Simulation summary

Q: What does r²SCAN+U give for CaMg$_{14}$CoO$_{16}$ (#123) (at 600 K)?
A: The phonon frequency below which 50% of the heat is carried for a grain size of 100 nm is 135 1/cm and the phonon frequency below which 90% of the heat is carried for a grain size of 100 nm is 353 1/cm.

Q: What does r²SCAN give for BiCuO$_3$ (#62)?
A: The per-axis rms displacement of Bi atoms from equilibrium at 298 K is 0.085 Å, the per-axis rms displacement of Cu atoms from equilibrium at 298 K is 0.084 Å and the per-axis rms displacement of O atoms from equilibrium at 298 K is 0.108 Å.

Q: What does HSE06 give for MgGaVO4 (P4_122)?
A: The optical permittivity ε$_{opt}$ is 3.83, the refractive index (RI) is 1.96, the birefringence is 0.044, the sub-bandgap reflectance is 0.105 and the electronic part of the polarisability (α$_{el}$) is 8.35 Å³ per formula unit.

Q: What does r²SCAN+rVV10 give for InGa$_2$As$_3$ (#9) (at 300 K)?
A: The a-axis κ$_{ph}$ within one 100 nm crystallite is 6.8 W/m-K, the lattice thermal conductivity κ$_L$ of an individual 100 nm crystallite along the b axis is 5.8 W/m-K and the κ$_L$ along c in a single 100 nm grain is 6.5 W/m-K.